First-principles data

1. Zn2Sb2O7 (No. 12), ε = +2.4% along [001], all other strain components zero: HSE06 hybrid DFT mean nearest-neighbour distance 1.933 angstrom, shortest bond length from Sb to its first coordination sphere 1.902 angstrom, maximum first-shell bond length around antimony 2.015 angstrom
2. K4Sn4As2SbP (No. 8), lattice parameters set to K4Pb4As2SbP values: r2SCAN meta-GGA mean nearest-neighbour distance 2.962 angstrom, mean bond length between the Sn site and its 3 nearest neighbours 2.817 angstrom
3. TaNbPd (No. 129), -4.5% (001) biaxial strain, out-of-plane dimension fixed: r2SCAN meta-GGA mean nearest-neighbour distance 2.667 angstrom, shortest bond length from Nb to its first coordination sphere 2.723 angstrom, maximum first-shell bond length around niobium 3.265 angstrom
4. NbW2S3Te3 (Cm), +2.4% biaxial strain in the (100) plane, other dimensions held: r²SCAN+D3(BJ) mean nearest-neighbour distance 2.512 angstrom, shortest bond length from S to its first coordination sphere 2.387 angstrom, maximum first-shell bond length around sulfur 2.467 angstrom
5. Ga3Al2N3As2 (No. 8), lattice parameters set to Ga3Al2N3P2 values: r2SCAN meta-GGA mean nearest-neighbour distance 2.012 angstrom, mean bond length between the As site and its 4 nearest neighbours 2.335 angstrom
6. TaNbAsP (Cm), +4.5% shear strain between [100] and [010]: r2SCAN meta-GGA mean nearest-neighbour distance 2.539 angstrom, shortest bond length from Ta to its first coordination sphere 2.518 angstrom, maximum first-shell bond length around tantalum 2.651 angstrom
7. TiCo3 (No. 221), lattice parameters set to ZrCo3 values: DFT (PBEsol) mean nearest-neighbour distance 2.606 angstrom, mean bond length between the Ti site and its 12 nearest neighbours 2.606 angstrom
8. Ru5RhPt2 (No. 156), ε = +2.25% along [11-20], all other strain components zero: r2SCAN meta-GGA mean nearest-neighbour distance 2.643 angstrom, shortest bond length from Rh to its first coordination sphere 2.689 angstrom, maximum first-shell bond length around rhodium 2.785 angstrom
9. Sr2Ta2O7 (No. 36), ε = +1.5% along [010], all other strain components zero: r2SCAN meta-GGA mean nearest-neighbour distance 2.053 angstrom, shortest bond length from O to its first coordination sphere 1.873 angstrom, maximum first-shell bond length around oxygen 2.169 angstrom
10. Mo3TaC2N2 (No. 166), lattice parameters set to Zr3TaC2N2 values: r2SCAN meta-GGA mean nearest-neighbour distance 2.225 angstrom, mean bond length between the Mo site and its 6 nearest neighbours 2.295 angstrom
11. TiRuFe2 (No. 123), lattice parameters set to VRuFe2 values: DFT (PBEsol) mean nearest-neighbour distance 2.528 angstrom, mean bond length between the Ti site and its 12 nearest neighbours 2.547 angstrom
12. ε-Ti2N (P42/mnm), +2.4% biaxial strain in the (110) plane, other dimensions held: r2SCAN meta-GGA mean nearest-neighbour distance 2.099 angstrom, shortest bond length from Ti to its first coordination sphere 2.083 angstrom, maximum first-shell bond length around titanium 2.127 angstrom
13. CoCu11 (C2/m), +4.5% biaxial strain in the (010) plane, other dimensions held: r2SCAN meta-GGA mean nearest-neighbour distance 2.537 angstrom, shortest bond length from Co to its first coordination sphere 2.540 angstrom, maximum first-shell bond length around cobalt 2.649 angstrom
14. PtPdIn4 (No. 123), lattice parameters set to PtPdSn4 values: r2SCAN meta-GGA mean nearest-neighbour distance 2.810 angstrom, mean bond length between the In site and its 4 nearest neighbours 2.810 angstrom
15. NbSiSe (No. 129), +1.6% (001) biaxial strain, out-of-plane dimension fixed: r²SCAN+D3(BJ) mean nearest-neighbour distance 2.605 angstrom, shortest bond length from Se to its first coordination sphere 2.728 angstrom, maximum first-shell bond length around selenium 2.728 angstrom
16. TiNiCu4Al2 (No. 47), +2% (010) biaxial strain, out-of-plane dimension fixed: r2SCAN meta-GGA mean nearest-neighbour distance 2.600 angstrom, shortest bond length from Cu to its first coordination sphere 2.579 angstrom, maximum first-shell bond length around copper 2.839 angstrom
17. Sn2MnTe4 (C2/m), spins up-up-down: DFT (PBEsol) mean nearest-neighbour distance 2.814 angstrom
18. FeCoNi2 (No. 139), +2.4% (001) biaxial strain, out-of-plane dimension fixed: r2SCAN meta-GGA mean nearest-neighbour distance 2.521 angstrom, shortest bond length from Ni to its first coordination sphere 2.521 angstrom, maximum first-shell bond length around nickel 2.527 angstrom
19. HfTa2S2Se4 (No. 156), +4.5% (0001) biaxial strain, out-of-plane dimension fixed: r²SCAN+D3(BJ) mean nearest-neighbour distance 2.625 angstrom, shortest bond length from S to its first coordination sphere 2.592 angstrom, maximum first-shell bond length around sulfur 2.592 angstrom
20. TiRh3 (No. 221), sheared by +5.4% between the [110] and [001] axes: r2SCAN meta-GGA mean nearest-neighbour distance 2.653 angstrom, shortest bond length from Rh to its first coordination sphere 2.653 angstrom, maximum first-shell bond length around rhodium 2.757 angstrom
21. CaSiF6 (No. 148), ε = +2% along [0001], all other strain components zero: HSE06 hybrid DFT mean nearest-neighbour distance 1.765 angstrom, shortest bond length from F to its first coordination sphere 1.693 angstrom, maximum first-shell bond length around fluorine 1.693 angstrom
22. PrRhNiGeSb (P4/nmm), on the lattice of PrRhNiSnSb: DFT (PBEsol) mean nearest-neighbour distance 2.673 angstrom, mean bond length between the Ge site and its 4 nearest neighbours 2.444 angstrom
23. Pb2Si3C2Ge3 (R3m), on the lattice of Hf2Si3C2Ge3: r2SCAN meta-GGA mean nearest-neighbour distance 2.146 angstrom, average distance from the Pb site to the atoms in its nearest-neighbour shell 2.647 angstrom
24. ordered GeSe0.5Te0.5 (No. 11), sheared by +2.25% between the [100] and [010] axes: r²SCAN+rVV10 mean nearest-neighbour distance 2.623 angstrom, shortest bond length from Ge to its first coordination sphere 2.547 angstrom, maximum first-shell bond length around germanium 3.424 angstrom
25. NbW3Mo (Fmm2), +3% uniaxial strain along [010], other dimensions held: r2SCAN meta-GGA mean nearest-neighbour distance 2.743 angstrom, shortest bond length from Mo to its first coordination sphere 2.723 angstrom, maximum first-shell bond length around molybdenum 2.815 angstrom
26. La4Ti3O12 (No. 148), -3% (11-20) biaxial strain, out-of-plane dimension fixed: r2SCAN meta-GGA mean nearest-neighbour distance 1.998 angstrom, shortest bond length from O to its first coordination sphere 1.839 angstrom, maximum first-shell bond length around oxygen 2.074 angstrom
27. Y2PbSi (No. 38), lattice parameters set to Y2SiGe values: r2SCAN meta-GGA mean nearest-neighbour distance 2.784 angstrom, mean bond length between the Pb site and its 2 nearest neighbours 2.712 angstrom
28. ordered Ti0.8Zr0.2Se2 (No. 164), sheared by +0.75% between the [1-100] and [11-20] axes: r²SCAN+D3(BJ) mean nearest-neighbour distance 2.575 angstrom, shortest bond length from Ti to its first coordination sphere 2.555 angstrom, maximum first-shell bond length around titanium 2.562 angstrom
29. RhAu (I41/amd), on the lattice of RhNi: r2SCAN meta-GGA mean nearest-neighbour distance 2.557 angstrom, mean bond length between the Au site and its 12 nearest neighbours 2.584 angstrom
30. Sc2FeCo3 (No. 166), +1.6% (0001) biaxial strain, out-of-plane dimension fixed: DFT (PBEsol) mean nearest-neighbour distance 2.504 angstrom, shortest bond length from Fe to its first coordination sphere 2.379 angstrom, maximum first-shell bond length around iron 2.379 angstrom
31. Zr4O2SbS (No. 187), lattice parameters set to Zr4C2SbS values: r2SCAN meta-GGA mean nearest-neighbour distance 2.458 angstrom, mean bond length between the O site and its 6 nearest neighbours 2.324 angstrom
32. N (R-3c), +1.2% shear strain between [1-100] and [11-20]: rev-vdW-DF2 mean nearest-neighbour distance 1.111 angstrom, shortest bond length from N to its first coordination sphere 1.110 angstrom, maximum first-shell bond length around nitrogen 1.111 angstrom